DFT results

transition-state theory on HSE06-D3(BJ)//r²SCAN+rVV10 run on NH2/NH-terminated β-Si3N4(0001) (6.0 and 6.0 nm⁻², respectively), reaction N-SiH3* + N → N-SiH2* + NH (hydrogen abstraction by a radical; following N-H* + SiH3(NiPr2) → N-SiH3* + HNiPr2; the grafted Si is bonded to one NH of the surface), in-plane supercell area of 1.50 nm² (remark: not checked against measurements) finished: log10 of the reaction rate per free site (s⁻¹) from the gas phase at 1 Torr and 100 °C = 1.7, log10 of the reaction rate per free site (s⁻¹) from the gas phase at 1 Torr and 200 °C = 2.3, log10 of the reaction rate per free site (s⁻¹) from the gas phase at 1 Torr and 300 °C = 2.8, log10 of the reaction rate per free site (s⁻¹) from the gas phase at 1 Torr and 400 °C = 3.2
transition-state theory on optB88-vdW//r²SCAN+rVV10 run on bare Ge(100), with buckled dimers (p(2×2)), SiHCl3 adsorbed, 1.28 nm² cell, gas at 10 Pa (remark: not checked against measurements) finished: base-10 logarithm of the equilibrium fractional coverage of the intact adsorbate at 250 °C, without reactions = -7.7
transition-state theory on PBEsol with r²SCAN+rVV10's prefactor run on a single Co adatom at a B step (with a triangular microfacet) of Cu(111) (remark: the same calculation in r2SCAN+rVV10 missed its lab check on barriers; only a scale, as the barrier is under 3 kT) finished: on-terrace surface-diffusion hopping rate per path at 25 °C = 2.4e+11 s⁻¹, on-terrace surface-diffusion hopping rate per path at 100 °C = 3.7e+11 s⁻¹, on-terrace surface-diffusion hopping rate per path at 250 °C = 6e+11 s⁻¹, on-terrace surface-diffusion hopping rate per path at 400 °C = 7.9e+11 s⁻¹
r²SCAN-D4//rev-vdW-DF2 run on solid Sb2Cl10 (SMILES [Cl][Sb-]1([Cl])([Cl])([Cl])[Cl+][Sb-]([Cl])([Cl])([Cl])([Cl])[Cl+]1), molecular crystal, sp. gr. P21/c, Z(primitive) = 4 (remark: the same calculation in rev-vdW-DF2 missed its lab check on differences between like compounds; melting and decomposition are ignored) finished: log10 vapour pressure (Pa) at -25 °C = 1.6, log10 vapour pressure (Pa) at 25 °C = 3.8, log10 vapour pressure (Pa) at 75 °C = 5.4, equilibrium sublimation temperature at p = 1 Torr = 259 K
ωB97M-V/C-PCM//B3LYP-D4 run on aqueous cleavage of the Si-N bond of SiF3-N(SiH3)2 (a cluster model of silicon nitride) by HO2⁻ (keeping its O-O bond), plus 3 explicit H2O, etchant conc. 1 M, proceeding associatively (remark: this method missed its lab check) finished: relative Gibbs energy of TS4 (Si-N bond breaking, 25 °C, separated reactants set to zero) = -51.0 kJ mol⁻¹, Gibbs energy ΔG of the post-reactive complex relative to the reactants at infinite separation (25 °C) = -86.1 kJ mol⁻¹
HSE06 hybrid DFT run on ferroelectric orthorhombic hafnia, Si atom occupying a Hf lattice site adjacent to an O vacancy, lowest formation energy configuration for each q (remark: its two charges lie on unlike sites or axes; not checked against measurements) finished: ε(2+/1+) − Ev = 4.09 eV, pressure coefficient of the (+2/+1) transition level relative to the valence band maximum = -45 meV/GPa, pressure coefficient of the energy separation from the (+2/+1) level up to the CBM = 54 meV/GPa
PBE0-D3(BJ) run on gaseous [Sc(iBu)3]2 finished: closest Sc-C separation between the central atom and its ligands = 2.184 Å, maximum Sc-C distance between the central atom and its ligands = 2.348 Å, intrinsic atomic orbital charge on the central Sc = 1.24 e, atoms-in-molecules (AIM) charge of the central Sc atom = 1.86 e, central atom–central atom distance = 3.086 Å
r²SCAN with half a core hole run on amorphous InGaZnO4, O atom (neighbours Ga at 1.88 Å (which has 4 O), Zn at 2.04 Å (4 O), In at 2.11 Å (5 O), Zn at 2.37 Å (4 O); 2.05 Å from the defect) at an O vacancy (charge +2; the missing O was bonded to 2 In and 2 Zn; nearest metals Zn at 2.1 Å, In at 2.3 Å, In at 2.4 Å, Zn at 2.6 Å and Ga at 3.2 Å), 1 eV broadening, energy scale calibrated to ZnO's measured peak (remark: such values missed their lab check; a learned potential made the glass) finished: O K-edge absorption onset at a cross section of 0.25 Mb = 531.82 eV, O K-edge XAS centroid (528–548 eV) = 538.58 eV, position of the 1st of 3 absorption peaks at the O K edge = 534.4 eV, photon energy of O K-edge absorption peak 2 of 3 = 537.9 eV, O K-edge XANES peak position (peak 3 of 3) = 540.4 eV
r²SCAN+rVV10 run on P21/c ZrO2, in-plane cell vectors of the polar phase's (101) plane scaled by +3% biaxial strain, own orientation of lowest energy (remark: not checked against measurements) finished: mean static relative permittivity at constant strain = 20.2, static permittivity normal to the film (at fixed strain, with its long axis at about 45° to the film's normal, its twofold axis in the film's plane and the normal within its obtuse angle) = 21.5, average high-frequency dielectric constant ε∞ = 5.01, smallest principal component of the clamped static dielectric tensor = 17.3, intermediate principal static dielectric constant at constant strain = 20.5, maximum principal static dielectric constant, strain-clamped = 22.7
HSE06 on r²SCAN+rVV10 geometries run on Ruddlesden-Popper-type Sr3Ti2O7, vanishing stress tensor (remark: not checked against measurements) finished: energy relative to 2 perovskite SrTiO3 + 1 rock-salt SrO = -256.5 meV per formula unit
ωB97X-D3(BJ) run on gaseous InMe(dmp)⁺, singlet, cation of: (3-dimethylaminopropyl)(methyl)indium finished: shortest In–C bond length (central atom to ligand) = 2.094 Å, longest In–C distance from the central atom to a ligand = 2.110 Å, In–N distance = 2.292 Å, angle between two In–C bonds = 166 °, minimum C-In-N angle = 85 °, maximum C-In-N angle = 109 °
optB88-vdW//rev-vdW-DF2 run on CCHCHCO* → CHCHC* + CO* on Ru(0001) (remark: the same calculation in rev-vdW-DF2 missed its lab check; the saddle is mainly another motion than the bond's breaking) finished: forward barrier Ea,fwd, referenced to the adsorbed reactant = 0.75 eV
HSE06 on r²SCAN+rVV10 geometries run on zinc blende Al0.67Sc0.33N doped with Si on 12.5% of cation sites, charge-compensated by cation vacancies on 4.17% of cation sites, 0 GPa, Al24Sc16Si6N48 quasirandom supercell, single configuration (remark: this method missed its lab check) finished: calculated bandgap (counting any defect levels) = 3.0 eV
ωB97M-V/SMD//B3LYP-D4 run on the aqueous cleavage of the Ge-O bond of Ge(OH)3-OGeH3 (a cluster model of GeO2) by acid hydrolysis with H3O⁺, 3 further explicit waters, etchant at 1 mol/L, associative path (remark: this method missed its lab check; the change with temperature is unreliable; probably too high, as the hydronium must stay beside the bond) finished: Gibbs free energy barrier at 80 °C (largest rise from the reactants or any preceding minimum) = 66.7 kJ mol⁻¹, log10 of the per-bond transition state theory rate in s⁻¹ at 80 °C in 1 M etchant = 3.0, Gibbs free energy barrier at 160 °C (largest rise from the reactants or any preceding minimum) = 85.0 kJ mol⁻¹, log10 of the per-bond transition state theory rate in s⁻¹ at 160 °C in 1 M etchant = 2.7
harmonic transition-state theory on RPBE//rev-vdW-DF2 run on the reaction CH3OH* + F* → CH3O* + HF* on Rh(111) finished: log10 of the reverse reaction rate per site in s⁻¹ at unit coverages and 300 °C = 10.6
B3LYP-D4/C-PCM run on the first transition state in the aqueous cleavage of the Ge-O bond of Ge(OH)3-OGe(OH)3 (a cluster model of GeO2) by NH3, 3 further explicit waters, etchant at 1 mol/L, associative path; at this point: Ge-N forms finished: Ge–O(leaving group) distance = 1.774 Å, imaginary-mode frequency νi (magnitude) = 146 cm-1, germanium–nitrogen separation along the forming bond = 2.818 Å, attack angle relative to the bond to the leaving group = 79 °